amorphous AlN, Gd on Al's site, mean over sites by HSE (remark: this method missed its lab check in oxides; a learned potential made the glass; only 1 of 6 sites gave a value) => vertical CTL (-1 → 0) vs. VBM 2.18 eV, E$_c$ − E$_{vert}$(-1→0) 1.42 eV
melt-quenched amorphous Cu$_4$NbNiTiZr by r²SCAN (remark: a learned potential made the glass; not converged) => Seebeck coefficient (300 K) 2.2 uV/K
glassy silicon zinc oxide (Si$_{0.69}$Zn$_{0.31}$O$_{1.69}$) by r2SCAN+rVV10 (remark: a learned potential made the glass) => mass density (ρ) 2.935 g cm⁻³, Young's modulus E 61.012 GPa, avg. CN of cations 3.942, average distance between bonded atoms 1.725 Å, formation energy per atom -2.617 eV per atom
glassy Se-S-Si-Ge (13 at.% S, 12 at.% Si and 7 at.% Ge, balance Se) by r²SCAN (remark: a learned potential made the glass) => dielectric constant κ (static) 6.391
amorphous Si52Al35B13 oxide by r2SCAN+rVV10 (remark: a learned potential made the glass) => constant-volume specific heat (harmonic approximation, 500 K) 1.01 J g⁻¹ K⁻¹, constant-volume specific heat (harmonic approximation, 600 K) 1.08 J g⁻¹ K⁻¹
glassy Se-Te-Ge-Sb (25 at.% Te, 23 at.% Ge and 23 at.% Sb, balance Se) by r2SCAN+rVV10 (remark: a learned potential made the glass) => constant-volume specific heat (harmonic approximation, 100 K) 0.193 J g⁻¹ K⁻¹, constant-volume specific heat (harmonic approximation, 150 K) 0.220 J g⁻¹ K⁻¹, constant-volume specific heat (harmonic approximation, 200 K) 0.232 J g⁻¹ K⁻¹, constant-volume specific heat (harmonic approximation, 250 K) 0.238 J g⁻¹ K⁻¹, constant-volume specific heat (harmonic approximation, 300 K) 0.242 J g⁻¹ K⁻¹, constant-volume specific heat (harmonic approximation, 400 K) 0.246 J g⁻¹ K⁻¹
glassy gallium tin hafnium oxide (Ga$_{0.61}$Sn$_{0.29}$Hf$_{0.1}$O$_{1.695}$) by r2SCAN+rVV10 (remark: a learned potential made the glass) => electronic dielectric constant 3.90, static dielectric constant κ 13.5
amorphous Ge5Se63Te32 by r2SCAN+rVV10 (remark: a learned potential made the glass) => constant-volume specific heat (harmonic approximation, 100 K) 0.203 J g⁻¹ K⁻¹, constant-volume specific heat (harmonic approximation, 150 K) 0.231 J g⁻¹ K⁻¹, constant-volume specific heat (harmonic approximation, 200 K) 0.244 J g⁻¹ K⁻¹, constant-volume specific heat (harmonic approximation, 250 K) 0.251 J g⁻¹ K⁻¹, constant-volume specific heat (harmonic approximation, 300 K) 0.255 J g⁻¹ K⁻¹, constant-volume specific heat (harmonic approximation, 400 K) 0.259 J g⁻¹ K⁻¹